Computed values

orthorhombic Pd₂PtAl₂ [#36] was studied in DFT-r2SCAN, where its worst-axis resistivity scaling figure of merit ρ0 × λ equals 18.5 ×10⁻¹⁶ Ω m².
Within DFT-r2SCAN, In5Se [C2/m] is found to have a worst-axis resistivity scaling figure of merit ρ0 × λ of 23.0 ×10⁻¹⁶ Ω m².
Within DFT-r2SCAN, tetragonal Sr₄Mg₃Ag [#123] is found to have a worst-axis resistivity scaling figure of merit ρ0 × λ of 19.4 ×10⁻¹⁶ Ω m².
Within r2SCAN+rVV10, orthorhombic Y₄PTe₃ [#65] is found to have a worst-axis resistivity scaling figure of merit ρ0 × λ of 41.1 ×10⁻¹⁶ Ω m².
orthorhombic V₆SnGe [#38] was studied in DFT-r2SCAN, where its worst-axis resistivity scaling figure of merit ρ0 × λ equals 24.1 ×10⁻¹⁶ Ω m² and its degree of spin polarization of the current equals 30 %.
tetragonal SrRhGa₄Ge₂ [#123] was studied in DFT-r2SCAN, where its worst-axis resistivity scaling figure of merit ρ0 × λ equals 30.3 ×10⁻¹⁶ Ω m².
HfAu2 [I4/mmm] was studied in DFT-r2SCAN, where its worst-axis resistivity scaling figure of merit ρ0 × λ equals 31.8 ×10⁻¹⁶ Ω m² and its degree of spin polarization of the current equals -17 %.
Within DFT-r2SCAN, ScZr2Ir3 [P-3m1] is found to have a worst-axis resistivity scaling figure of merit ρ0 × λ of 7.76 ×10⁻¹⁶ Ω m².
Within DFT-r2SCAN, orthorhombic YFeIr [#74] is found to have a worst-axis resistivity scaling figure of merit ρ0 × λ of 16.6 ×10⁻¹⁶ Ω m² and a degree of spin polarization of the current of 8 %.
Within DFT-r2SCAN, triclinic Hf₆RuN [#2] is found to have a worst-axis resistivity scaling figure of merit ρ0 × λ of 34.8 ×10⁻¹⁶ Ω m².
Zr5TiZn6 [Cmmm] was studied in DFT-r2SCAN, where its worst-axis resistivity scaling figure of merit ρ0 × λ equals 65.3 ×10⁻¹⁶ Ω m².
orthorhombic HoIrGe₂ [#71] was studied in DFT-r2SCAN, where its worst-axis resistivity scaling figure of merit ρ0 × λ equals 50.7 ×10⁻¹⁶ Ω m².